DFT results

Compound, Space group, System, Functional, Remark, Result
tetragonal Ta, P42/mnm, Ag_i migration, optB86b-vdW on r²SCAN geometries, not checked against measurements; a lower path may be missing, "formation energy of the highest transition state for Ag migration, referenced to bulk Ag 5.15 eV"
abstraction Al(CH3)2Cl(g) + CF3(g) → Al(CH2)(CH3)Cl(g) + CHF3(g), -, -, PW6B95-D3(BJ)//ωB97X-D3(BJ), -, enthalpy of reaction at 298 K -23.3 kJ/mol
gaseous AlC7H23N2Si2 in the saturated vapor over solid Al2(hmds)2(Me)2(NH2)2, -, "hypothetical molecular crystal built by substitution into the Ga analogue's structure, P21/c, 2 f.u. per primitive cell", r²SCAN-D4//rev-vdW-DF2, "the same calculation in rev-vdW-DF2 missed its lab check on differences between like compounds; melting and decomposition are ignored; this method overstates metal-organics' vapor pressures, on average over tenfold; a very soft mode may overstate the entropy and pressure", vapour-phase mole fraction at the temperature where the vapour pressure reaches 1 Torr 1.5e-07
glassy InGaZnO4, -, "reaction In-O + NH3 → In-NH2 + H-O of one molecule with one In-O bond, at the saddle point for a chosen 2.19 Å In–O bond whose attacked In is bonded to 6 O and whose leaving O is bonded to 4 In at 108°, 112° and 139° to it", r²SCAN+rVV10, a learned potential made the glass; the attacked bond doesn't fully break, imaginary vibrational frequency with the remaining glass atoms frozen 274 cm^-1; separation between the In under attack and the departing O 2.68 Å; In–N_mol distance at the attacked In 2.17 Å; interatomic distance between the reacting molecule's N and the migrating H 1.33 Å; distance d(O–H) between the leaving and transferred atoms 1.10 Å
CH3CH2I* → CH2CH2I* + H* on ethylbenzene-precovered Mo(110) (1.7 molecules/nm²), -, "1.75 nm² cell, PhEt: ethylbenzene", RPBE//rev-vdW-DF2, "the layer rearranges into a higher form than its reference, and a lower one may exist; the search may have missed a lower arrangement of the layer; any barrier to entering the layer is left out; the saddle is mainly another motion than the bond's breaking; a reactant or product has no intact minimum; further bonds break past the saddle", transition-state energy relative to the gas-phase reactant 0.39 eV
the reaction CHCC* → CH* + C2* on Al/Cu-terminated θ-CuAl2(101), -, -, optB88-vdW//rev-vdW-DF2, not checked against measurements; the surface itself rearranges, ΔEr (each adsorbed species calculated separately) 0.87 eV
"NH2 adsorbed on chlorinated α-Al2O3(0001), with 5.1 terminal Cl and 5.1 bridging OH per nm²", -, "coverage 0.73 per nm², intact", r²SCAN+rVV10, "at best metastable, as a reacted form is lower in r2SCAN+rVV10", "Bader net charge on the adsorbed molecule or its fragments -0.19 e; adsorbate-induced shift of the vacuum level -0.53 eV; adsorbate magnetic moment, Hirshfeld spin analysis, magnitude 0.62 μ_B"
interstitial O defect in the near-interface region of an amorphous HfO2/monolayer MoS2 stack, -, "0.0 Å into the monolayer MoS2 from interface 2, bonded to 1 Hf + 1 S at charge 0, bonded to 1 Hf + 1 S at charge -2", HSE06+D3(BJ), one site in one model; a metastable level; includes a wider rearrangement of the stack; not converged with the cell's size; this method missed its lab check, "ε(-1/-2) − E_VBM, a-HfO2 2.86 eV; thermodynamic transition level (-1/-2), energy below the conduction band minimum of amorphous HfO2 2.70 eV"